Calculated properties

Crystal; System; Functional; Remark; Result
bare W(110); ordered monolayer of the amine C8H19N (R-NH2 → RNH2*, R = octyl); r²SCAN+rVV10 on rev-vdW-DF2 geometries; "not checked against measurements; a small difference, which magnifies errors"; "ΔE per added molecule (3.54 → 4.04 molecules/nm², ΔE < 0 favorable) -1.3 eV; ΔE per added molecule (4.04 → 4.72 molecules/nm², ΔE < 0 favorable) -1.3 eV"
amorphous Al2O3 with 7.2 OH per nm²; inhibitor layer of pentanenitrile (bound by BuCN + H* → C5H10N*), 1.11 nm² cell; r²SCAN+rVV10; "this method missed its lab check on layers' densities and losses; one patch of a glass that a learned potential made; sensitive to the site; the slab has a lower form; this layer may not form"; "differential adsorption reaction energy per molecule, 0 → 0.9 molecules/nm² (negative = exothermic) -1.14 eV; differential adsorption reaction energy per molecule, 0.9 → 1.8 molecules/nm² (negative = exothermic) -1.40 eV; differential adsorption reaction energy per molecule, 1.8 → 2.7 molecules/nm² (negative = exothermic) -0.94 eV; differential adsorption reaction energy per molecule, 2.7 → 3.6 molecules/nm² (negative = exothermic) -1.48 eV; differential adsorption reaction energy per molecule, 3.6 → 4.5 molecules/nm² (negative = exothermic) -0.84 eV; differential adsorption reaction energy per molecule, 4.5 → 5.4 molecules/nm² (negative = exothermic) -0.17 eV"
amorphous SiO2 film surface with an areal OH density of 4.1/nm²; inhibitor layer of isopropanol (bound by iPrOH → C3H7O* + H*, opening a bond of the surface), 1.45 nm² cell; ωB97M-V//r²SCAN+rVV10; "r2SCAN+rVV10 missed its lab check on layers' densities and losses; one patch of a glass that a learned potential made; sensitive to the site; the slab has a lower form; this layer may not form"; differential adsorption reaction energy per molecule, 0 → 0.7 molecules/nm² (negative = exothermic) -1.42 eV
clean TiO2 anatase (101); ordered monolayer of the phosphonic acid C8H19O3P (R-PO(OH)2 → RPO3H* + H*, R = octyl, H* on a surface anion); optB88-vdW on rev-vdW-DF2 geometries; "not checked against measurements; a small difference, which magnifies errors; at one density or more, protons moved, so the layer isn't quite the equation's product"; ΔE per added molecule (3.45 → 5.17 molecules/nm², ΔE < 0 favorable) -2.4 eV
pristine Cu(111); inhibitor layer of butylamine (bound by BuNH2 → C4H10N* + ½ H2), 1.48 nm² cell; RPBE//r²SCAN+rVV10; "r2SCAN+rVV10 missed its lab check on layers' densities and losses; the full layer is unfavourable at 200 °C and 100 Pa"; "differential adsorption reaction energy per molecule, 5.4 → 6.1 molecules/nm² (negative = exothermic) 0.82 eV; differential adsorption reaction energy per molecule, 6.1 → 6.7 molecules/nm² (negative = exothermic) 6.07 eV"
clean (001) surface of C54-TiSi2; inhibitor layer of butylphosphonic acid (bound by BuPO3H2 → PC4H10O3* + H*), 1.57 nm² cell; rev-vdW-DF2//r²SCAN+rVV10; "r2SCAN+rVV10 missed its lab check on layers' densities and losses; sensitive to the site; the slab has a lower form"; differential adsorption reaction energy per molecule, 3.8 → 4.5 molecules/nm² (negative = exothermic) -1.05 eV
clean nickel (111) surface; ordered monolayer of the thiol C2H6S (R-SH → RS* + ½ H2, R = ethyl); optB88-vdW on rev-vdW-DF2 geometries; "not checked against measurements; a small difference, which magnifies errors"; "ΔE per added molecule (3.85 → 4.81 molecules/nm², ΔE < 0 favorable) -1.7 eV; ΔE per added molecule (4.81 → 5.50 molecules/nm², ΔE < 0 favorable) -1.9 eV"
bare Mo(110); inhibitor layer of octylphosphonic acid (bound by OctPO3H2 → PC8H18O3* + ½ H2), 1.54 nm² cell; rev-vdW-DF2//r²SCAN+rVV10; r2SCAN+rVV10 missed its lab check on layers' densities and losses; "differential adsorption reaction energy per molecule, 3.9 → 4.6 molecules/nm² (negative = exothermic) -3.20 eV; differential adsorption reaction energy per molecule, 4.6 → 5.2 molecules/nm² (negative = exothermic) -1.94 eV; differential adsorption reaction energy per molecule, 5.2 → 5.9 molecules/nm² (negative = exothermic) -1.36 eV"
amorphous MoO3 with 4.1 OH per nm² (a model of molybdenum's native oxide); inhibitor layer of trimethoxy(propyl)silane (bound by Si(nPr)(OMe)3 → SiC5H13O2* + CH3O*), 1.46 nm² cell; ωB97M-V//r²SCAN+rVV10; "r2SCAN+rVV10 missed its lab check on layers' densities and losses; one patch of a glass that a learned potential made; the reference surface relaxed to a lower form"; differential adsorption reaction energy per molecule, 0 → 0.7 molecules/nm² (negative = exothermic) -0.96 eV
clean iridium (111) surface; ordered monolayer of the thiol C12H26S (R-SH → RS* + ½ H2, R = dodecyl); optB88-vdW on rev-vdW-DF2 geometries; "not checked against measurements; a thicker slab probably binds a little more strongly; a small difference, which magnifies errors"; "ΔE per added molecule (3.93 → 4.49 molecules/nm², ΔE < 0 favorable) -3.0 eV; ΔE per added molecule (4.49 → 5.24 molecules/nm², ΔE < 0 favorable) -1.6 eV"
amorphous HfO2 film surface with an areal OH density of 6.7/nm²; inhibitor layer of chlorotrimethylsilane (bound by SiMe3Cl + H* → SiC3H9* + HCl), 1.19 nm² cell; optB88-vdW//r²SCAN+rVV10; "r2SCAN+rVV10 missed its lab check on layers' densities and losses; one patch of a glass that a learned potential made"; "differential adsorption reaction energy per molecule, 0 → 0.8 molecules/nm² (negative = exothermic) -0.38 eV; differential adsorption reaction energy per molecule, 0.8 → 1.7 molecules/nm² (negative = exothermic) -0.44 eV; differential adsorption reaction energy per molecule, 1.7 → 2.5 molecules/nm² (negative = exothermic) -0.15 eV; differential adsorption reaction energy per molecule, 2.5 → 3.3 molecules/nm² (negative = exothermic) 0.05 eV"
pristine Ru(0001); inhibitor layer of iodoethane (bound by EtI → C2H4* + I* + ½ H2), 1.57 nm² cell; RPBE//r²SCAN+rVV10; "r2SCAN+rVV10 missed its lab check on layers' densities and losses; the first product reacted further"; "differential adsorption reaction energy per molecule, 0 → 0.6 molecules/nm² (negative = exothermic) -1.51 eV; differential adsorption reaction energy per molecule, 0.6 → 1.3 molecules/nm² (negative = exothermic) -1.28 eV; differential adsorption reaction energy per molecule, 1.3 → 1.9 molecules/nm² (negative = exothermic) -1.21 eV; differential adsorption reaction energy per molecule, 1.9 → 2.5 molecules/nm² (negative = exothermic) -1.02 eV; differential adsorption reaction energy per molecule, 2.5 → 3.2 molecules/nm² (negative = exothermic) 1.20 eV"